Computed values

Compound; Symmetry; Case; Theory; Λ_median of heat-carrying phonons [nm]; Median phonon group velocity (heat-carrying modes) [km/s]; Thermal-conductivity-weighted median phonon lifetime [ps]
La2O6Se; C2/c, no. 15; at 300 K; DFT (r2SCAN); 17; 2.4; 6.4
Cr4CoMgO8; F-43m, no. 216; at 600 K; r2SCAN+U; 100; 4.1; 19
Nb3Sb2Te5; I-43m, no. 217; at 600 K; DFT (r2SCAN); 57; 2.7; 16
InRbTe2; I4/mcm, no. 140; at 300 K; r2SCAN+rVV10; 16; 1.3; 13
MgSrBaS3; Pnma, no. 62; at 300 K; r2SCAN+rVV10; 32; 2.4; 13
GaScBa2Se5; Cmc2_1, no. 36; at 600 K; r2SCAN+rVV10; 11; 1.7; 5.4
ordered In0.5Al0.5N; I-42d, no. 122; at 600 K; DFT (r2SCAN); 140; 3.9; 36
9R-MnBaO3; R-3m, no. 166; at 300 K; r2SCAN+U; 37; 2.8; 12